Calculated properties

P42/nmc tetragonal HfO2 containing 6.25% scandium and 3.12% molybdenum on the metal sites, fully relaxed Hf29Sc2MoO64 supercell, one special quasi-random structure by DFT (LDA) (remark: not checked against measurements) → mean optical dielectric constant 5.32
alpha-quartz SiO2 [P3221], C on O's site next to Mg on Si's site, in its lowest form at each charge by DD-r²SCAN (remark: depends on the cell's size; the supercell may bias an open shell's anisotropy; not checked against measurements) → change in formation energy per unit tensile biaxial strain in the (001) plane for charge state +1 with the Fermi level at the valence band maximum 107 meV/%, lowest slope of formation energy vs. tensile strain among defect orientations, uniaxial stress along [100], charge +1, Fermi level at the valence band maximum -14 meV/%, maximum strain derivative of the defect formation energy over orientations, uniaxial tension along [100], charge state +1, Fermi level at the VBM 147 meV/%
diffusion of Zn along the fcc Rh Σ5 (310)[001] symmetric tilt GB by DFT-PBEsol (remark: the same calculation in r2SCAN missed its lab check) → E_m of the substitutional Zn–Rh vacancy pair along [001] 0.99 eV, E_m of the substitutional Zn–Rh vacancy pair along [1-30] 1.00 eV, migration activation energy E_m of interstitial(cy) Zn parallel to [001] 1.63 eV
Ga-site vacancy close to the HfO2/GaN(0001) interface, in GaN, 1.6 Å from interface 2 (GaN (000-1), N face, against HfO2), 4 N neighbours by DFT-HSE06 (remark: one site in one model; includes a wider rearrangement of the stack; not converged with the cell's size; this method missed its lab check) → +2/+1 trap level above the GaN valence band edge 1.43 eV, trap depth below the GaN conduction band edge, +2/+1 transition 1.78 eV, thermodynamic charge-state transition energy (+2/+1) measured from the valence band top of amorphous HfO2 2.10 eV, E_C − E_t (+2/+1, a-HfO2) 3.45 eV, +1/0 trap level above the GaN valence band edge 1.89 eV, trap depth below the GaN conduction band edge, +1/0 transition 1.32 eV
In2O3(111) (bixbyite, hydroxylated, bridging OH: 3.4 nm⁻²), surface O atom (bonded to H and 3 In; donating an H bond to F; 0.9 Å below the adsorbate-free surface's top heavy atom) beside reacted HF (split into F (on In) and H (on O)), areal coverage of 0.56 per square nanometer by PBEsol ΔSCF on r²SCAN+rVV10 geometries (remark: its lab check passed, but had no case like this; other products may be lower) → O 1s binding energy (referenced to the vacuum level of the adsorbate-free surface, calibrated to one measured line) 536.14 eV, binding energy offset of the oxygen 1s photoemission peak from the substrate's own peak 2.09 eV
SiMe3Cl adsorbed on GaN(10-10), with one OH on each top Ga and one H on each top N, molecularly adsorbed at 1.01 per nm² by r²SCAN+rVV10 (remark: not checked against measurements; at best metastable, as a reacted form is lower in r2SCAN+rVV10) → adsorption energy (negative if bound) -0.55 eV
rutile titanium dioxide [P4_2/mnm, no. 136], technetium-on-titanium substitution (Tc(Ti)), N↑ − N↓ equivalent to 2 μB at q = -1 and 3 μB at q = -2 by DD-r²SCAN + one-dimensional multiphonon theory with HSE06 coupling (remark: depends on the cell's size; from an extrapolated curve; such values missed their lab check badly, and real capture can be far faster) → direct nonradiative multiphonon electron capture cross section at T = 300 K, initial charge state -1 1.5e-15 cm²
amorphous In-Zn mixed oxide with a molar In-to-Zn ratio of 1:2, O atom (of a hydroxyl; neighbours Zn at 1.95 Å (which has 4 O), Zn at 1.97 Å (4 O), Zn at 2.03 Å (4 O); H at 1.028 Å; 1.03 Å from the defect) at interstitial H (charge +1; as a hydroxyl; nearest metals Zn at 2.3 Å, Zn at 2.4 Å, Zn at 2.6 Å, Zn at 2.6 Å and Zn at 2.6 Å) by LAK on r²SCAN geometries (remark: such values missed their lab check; a learned potential made the glass) → ¹⁷O C_Q -3.60 MHz, electric-field-gradient (EFG) asymmetry η 0.67